Calculated properties

Calculations on NbCdGa2 (P4/mmm) (on the lattice of HfCdGa2) with DFT-PBEsol yield a lowest zone-centre optic mode frequency (negative when imaginary) of 104.8 1/cm.

Calculations on BaCaOSe (P6₃mc) (keeping the BaCaOS lattice) with SevenNet-0 (machine-learned potential) yield a lowest zone-centre optic mode frequency (negative when imaginary) of 45.96 1/cm.

Calculations on LiInRuH₆ (P312) with SevenNet-0+D3(BJ) (machine-learned potential) yield a lowest zone-centre optic mode frequency (negative when imaginary) of -109.0 1/cm.

With PET-OMat-S (machine-learned potential), we obtain for MoRu₂Ni₂ (I4mm) (under +1.5% shear between [001] and [110]) a lowest zone-centre optic mode frequency (negative when imaginary) of 109.5 1/cm.